DFT results

ZnSr$_3$RbPAs$_2$ (Pmm2) was studied in mBEEF, where its atomic volume equals 36.7 Å³ per atom.